{"formula": "perovskite LaLuO3", "case": "-1% biaxial strain in the (001) plane", "xc": "r2SCAN", "longest Lu bond length in the first coordination shell [Å]": 2.209, "strain along the (001) plane normal [%]": 0.849}
{"formula": "monoclinic LuTaO4", "sg": "#13", "case": "+0.8% uniaxial strain along [010]", "xc": "HSE06", "longest Lu bond length in the first coordination shell [Å]": 3.023, "average transverse strain [%]": -0.138}